Computed values

cubic Ne63Cu [Fm-3m] by rev-vdW-DF2 → crystallographic density D_x 1.54 g/cm^3, energy relative to competing phases 55 meV atom⁻¹
InSnTe [R-3m] by HSE06 → calculated minimum vertical gap between the valence and conduction bands 0.33 eV, calculated E_g (with SOC) 0.20 eV
tetragonal PaCu2Ga2 [P4/nmm] by r²SCAN → volume 16.6 Å^3/atom
cubic ordered Mg0.75Hg0.25Te [P-43m] by the study of doping limits (r²SCAN, against HSE06's band edges) → n-type Fermi-level pinning position below the conduction band edge -0.06 eV, p-type doping limit relative to the valence band maximum 0.34 eV, lower of the n-type and p-type doping limits -0.06 eV
ZrVCo [Amm2] by r²SCAN → net spin moment 0.00 μB per atom
La3SbO3 [C2/m], (100) surface by r²SCAN → E_vac − E_VBM 2.31 eV
orthorhombic HfTi2O6(110) surface [Pbcn] by r²SCAN+rVV10 → surface energy 1.36 J m-2
monoclinic Mn4Pt10ZnGe [P2/m] by r²SCAN → volume 14.8 Å^3/atom